{"compound": "Cl-terminated Si(100)-(2×1) (one Cl per dimer atom)", "system": "F atom (bonded to Hf; F-Hf 1.96 Å) of intact adsorbed HfF4, at a coverage of 0.85/nm²", "method": "HSE06 ΔSCF on r2SCAN+rVV10 geometries", "remark": "not checked against measurements; at best metastable, as a reacted form is lower", "F 1s core-electron binding energy shift (ΔCEBE) relative to F bound to Hf in an isolated HfF₄ molecule [eV]": -2.55}
{"compound": "hydroxylated α-Al₂O₃(0001) surface with 15.3 bridging OH groups per nm²", "system": "F atom (bonded to Br; accepting 2 H bonds from O; one of 3 alike) of intact adsorbed BrF3, at a coverage of 0.73/nm²", "method": "PBEsol ΔSCF on r2SCAN+rVV10 geometries", "remark": "not checked against measurements; less sure, as electrons probably drifted into a level that the hole pulls down", "ΔEb(F 1s) relative to the Br-bound F site in an isolated BrF₃ molecule (1.83 Å from its non-H neighbor) [eV]": -2.82}
{"compound": "clean monoclinic HfO₂(-111) surface", "system": "F atom (bonded to 2 Hf of the surface) of reacted F2 (split into 2 × F (on Hf)), at a coverage of 0.76/nm²", "method": "HSE06 ΔSCF on r2SCAN+rVV10 geometries", "remark": "not checked against measurements; other products may be lower", "F 1s core-electron binding energy shift (ΔCEBE) relative to F bound to F in an isolated F₂ molecule [eV]": -6.94}
{"compound": "amorphous SiO2 with 4.1 Si-CH3 per nm²", "system": "F atom (bonded to Si of the surface) of reacted NF3 (split into CH3F2N (with CH3 from the slab, with no bond to the surface) and F (on Si)), coverage 0.69 per nm²", "method": "r2SCAN ΔSCF on r2SCAN+rVV10 geometries", "remark": "not checked against measurements; one small patch, and a learned potential made the glass; other products may be lower", "F 1s core-electron binding energy shift (ΔCEBE) relative to F bound to N in an isolated NF₃ molecule [eV]": -2.86, "F 1s XPS shift due to initial-state effects, relative to N-bound F in NF₃ vapor [eV]": -2.32, "F 1s final-state shift (screening part only) vs. N-bonded F in NF₃(g) [eV]": -0.54}
{"compound": "(0001) face of ruthenium with 25% of its hcp hollows filled by oxygen in a 2×2 superstructure", "system": "F atom (bonded to C; one of 6 alike) of intact adsorbed hexafluorobutadiene, at a coverage of 0.99/nm²", "method": "r2SCAN ΔSCF on r2SCAN+rVV10 geometries", "remark": "not checked against measurements; at best metastable, as a reacted form is lower; a bond of the surface opens", "F 1s BE shift (adsorbate-free surface's work function added, ref. C-bound F in C₄F₆ gas, 1.31 Å from its non-H neighbor) [eV]": -4.24, "initial-state part of the F 1s shift (relative to F bonded to C in gaseous C4F6, 1.31 Å from its heavy neighbour, after adding the adsorbate-free surface's work function) [eV]": -1.38, "final-state (screening) part of the F 1s shift (relative to F bonded to C in gaseous C4F6, 1.31 Å from its heavy neighbour, after adding the adsorbate-free surface's work function) [eV]": -2.86}
{"compound": "Mo(110)-(2×1) with 0.5 ML of O in threefold hollow sites", "system": "F atom (in F4Mo; bonded to Mo, and to Mo of the surface) of reacted MoF6 (split into F4Mo (on Mo and O) and 2 × F (on Mo)), at a coverage of 0.89/nm²", "method": "r2SCAN ΔSCF on r2SCAN+rVV10 geometries", "remark": "not checked against measurements; other products may be lower", "chemical shift of the fluorine 1s binding energy relative to fluorine bonded to molybdenum in MoF₆ vapour, corrected by adding the work function of the adsorbate-free surface [eV]": -3.96, "initial-state term of ΔEB(F 1s) relative to F attached to Mo in MoF₆ gas, after adding the work function Φ of the adsorbate-free surface [eV]": -1.37, "F 1s final-state shift (screening part only) vs. Mo-bonded F in MoF₆(g), after adding the adsorbate-free surface work function [eV]": -2.59}
{"compound": "bare TiSi₂ (001) substrate (C54 phase)", "system": "F atom (bonded to Si; one of 2 alike) of intact adsorbed SiF4, at a coverage of 0.64/nm²", "method": "r2SCAN ΔSCF on r2SCAN+rVV10 geometries", "remark": "not checked against measurements; the thin slab distorts; the surface is metastable, as it has a lower form; a bond of the surface opens", "chemical shift of the fluorine 1s binding energy relative to fluorine bonded to silicon in SiF₄ vapour, corrected by adding the work function of the adsorbate-free surface [eV]": -4.30, "initial-state term of ΔEB(F 1s) relative to F attached to Si in SiF₄ gas, after adding the work function Φ of the adsorbate-free surface [eV]": -1.71, "F 1s final-state shift (screening part only) vs. Si-bonded F in SiF₄(g), after adding the adsorbate-free surface work function [eV]": -2.59}
{"compound": "non-crystalline InGaZnO₄ carrying 6.9 OH per nm² of surface", "system": "F atom (bonded to Si; F-Si 1.66 Å) of intact adsorbed SiF4, at a coverage of 0.86/nm²", "method": "PBEsol ΔSCF on r2SCAN+rVV10 geometries", "remark": "not checked against measurements; one small patch, and a learned potential made the glass; the surface is metastable, as it has a lower form; a bond of the surface opens", "F 1s core-electron binding energy shift (ΔCEBE) relative to F bound to Si in an isolated SiF₄ molecule [eV]": -3.18}